Calculated properties

gas-phase reaction Zr(NH2)(NMe2)3 → Zr(NH2)(NMe2)2 + NMe2
functional: PBE0-D3(BJ)
d(Zr-N) to the leaving ligand in the reactant: 2.050 Å
sum of Wiberg-Mayer bond orders to the leaving ligand: 0.96
relaxed force constant of the cleaved bond, before cleavage: 282 N/m
Bader charge of the leaving ligand in the reactant: -0.59 e
electronic bond dissociation energy without fragment relaxation: 386 kJ mol⁻¹

gas-phase reaction ZrCl3(NH2) → ZrCl3 + NH2
functional: PBE0-D3(BJ)
d(Zr-N) to the leaving ligand in the reactant: 1.989 Å
sum of Wiberg-Mayer bond orders to the leaving ligand: 1.16
relaxed force constant of the cleaved bond, before cleavage: 350 N/m
Bader charge of the leaving ligand in the reactant: -0.51 e
electronic bond dissociation energy without fragment relaxation: 440 kJ mol⁻¹

the gas-phase reaction Zr(NH2)3(NMe2) → Zr(NH2)3 + NMe2
functional: PBE0-D3(BJ)
d(Zr-N) to the leaving ligand in the reactant: 2.029 Å
sum of Wiberg-Mayer bond orders to the leaving ligand: 1.00
relaxed force constant of the cleaved bond, before cleavage: 286 N/m
Bader charge of the leaving ligand in the reactant: -0.57 e
electronic bond dissociation energy without fragment relaxation: 390 kJ mol⁻¹

the gas-phase reaction Zr(NMe2)2(OH)2 → Zr(NMe2)(OH)2 + NMe2
functional: PBE0-D3(BJ)
d(Zr-N) to the leaving ligand in the reactant: 2.044 Å
sum of Wiberg-Mayer bond orders to the leaving ligand: 0.93
relaxed force constant of the cleaved bond, before cleavage: 286 N/m
Bader charge of the leaving ligand in the reactant: -0.59 e
electronic bond dissociation energy without fragment relaxation: 380 kJ mol⁻¹

gas-phase reaction ZrCl4(NH3) → ZrCl4 + NH3
functional: PBE0-D3(BJ)
d(Zr-N) to the leaving ligand in the reactant: 2.417 Å
sum of Wiberg-Mayer bond orders to the leaving ligand: 0.33
relaxed force constant of the cleaved bond, before cleavage: 86 N/m
Bader charge of the leaving ligand in the reactant: 0.08 e
electronic bond dissociation energy without fragment relaxation: 124 kJ mol⁻¹